First-principles data

At the optB88-vdW level, ordered Hf0.5Ti0.5Se2 in P2/m, monoclinic (under biaxial strain of -2% in the (100) plane) shows a volume of 23.5 Å³/atom.

According to r²SCAN, SrTaIr in P4/nmm, tetragonal has a density of states within about 0.2 eV of the Fermi level of 0.667 states/eV per atom, a Drude plasma energy (mean over directions) of 3.893 eV, a Drude plasma energy (in the basal plane) of 4.658 eV, a Drude plasma energy (along c) of 1.439 eV, a resistivity times mean free path, ρλ (mean over directions) of 16.42 10⁻¹⁶ Ω m² and a resistivity times mean free path, ρλ (in the basal plane) of 11.46 10⁻¹⁶ Ω m².

At the r²SCAN+D3(BJ) level, CdCl2 in R-3m, rhombohedral (remark: doubtful) shows a lattice constant c of 35.02 Å.

At the rVV10 level, Hf2Zr2S3Se5 in P3m1, trigonal (under biaxial strain of +3% in the (0001) plane) shows a lowest optical phonon at the zone centre (negative if imaginary) of 15.28 cm⁻¹.

According to r²SCAN, Nb2MoCu in P4/mmm, tetragonal has a phonon-limited resistivity at 300 K of 26.0 μΩ cm.

According to LDA, YAuSi in P-62m has a formation energy of -0.90 eV/atom.

At the r²SCAN level, Al6PAs5 in P-4m2, tetragonal (at p = 4 GPa) shows a change in volume of -4.506 %.

At the MACE-MPA-0 (machine-learned potential) level, Y3PdZn2 in P4/mmm, tetragonal shows an elastic constant C44 of 35.42 GPa, a Poisson's ratio (Hill average) of 0.286, a longitudinal speed of sound in a polycrystal of 4.142 km/s, a transverse speed of sound in a polycrystal of 2.269 km/s and an elastic Debye temperature of 266.8 K.

According to r²SCAN, TaNi6Ga in P4/mmm, tetragonal has a formation energy of -0.34 eV/atom.

At the SCAN+rVV10 level, MgVI4 in R-3m, rhombohedral (remark: doubtful) shows a mean electron effective mass of 1.51 m_e.

According to PBEsol, BaZn in P4/mmm, tetragonal has a density of states within about 0.4 eV of the Fermi level of 0.807 states/eV per atom, a Drude plasma energy (mean over directions) of 5.056 eV, a resistivity times mean free path, ρλ (mean over directions) of 13.03 10⁻¹⁶ Ω m² and an energy relative to the CsCl type structure of -0.59 meV/atom.

According to r²SCAN+rVV10, Pb4GeS4Se in R3m, rhombohedral has a theoretical band gap of 0.49 eV.

According to HSE06+BSE, CaPbZr2O6 in Imm2 has a refractive index at 589 nm with excitons of 2.453.

At the HSE06 level, Pd3Mg in I4/mmm, tetragonal shows a theoretical band gap of 0.00 eV.

According to TM, W2MoAl in P4_2/mmc, tetragonal has a theoretical band gap of 0.00 eV.

According to rVV10, BaAl2SnO6 in P-3m1, trigonal has a theoretical smallest direct gap of 1.352 eV.

According to EAM (force field), MgTiFe4 in F-43m, cubic has a longitudinal speed of sound in a polycrystal of 6.653 km/s, a transverse speed of sound in a polycrystal of 3.585 km/s and an elastic Debye temperature of 493.6 K.

According to r²SCAN, CoBi2O6 in P-31m, trigonal (remark: doubtful: two programs disagree under PBEsol) has a density of states within about 0.2 eV of the Fermi level of 0.278 states/eV per atom and a largest spin moment on one atom of 2.707 μB.

At the HSE06 level, Si5C2Ge2Sn in R3m, rhombohedral shows a density of states within about 0.2 eV of the Fermi level of 0.153 states/eV per atom.

At the PBEsol level, HgSnSe in Cmme, orthorhombic (at p = 6 GPa) shows a density of states within about 0.2 eV of the Fermi level of 0.152 states/eV per atom.

According to PBEsol+DMFT, MoV5 in Cmmm, orthorhombic has a theoretical band gap of 0.00 eV.

According to PET-OMat-S (machine-learned potential), InGa3As3N in Pm, monoclinic has a volume of 21.5 Å³/atom.

At the PET-MAD-S 1.6 (machine-learned potential) level, NaLi2VO4 in I-42m, tetragonal shows a shear modulus (Hill average) of 27.81 GPa, a Young's modulus (Hill average) of 71.88 GPa, an elastic constant C11 of 137.4 GPa, an elastic constant C12 of 35.55 GPa, an elastic constant C13 of 50.75 GPa and an elastic constant C33 of 49.08 GPa.

At the PBEsol level, FeB-type ZrSi shows a formation energy of -1.03 eV/atom. In experiments on ZrSi (Pnma), the formation enthalpy is -37 kcal/mol, or -0.802 eV/atom (FeB type, 298 K).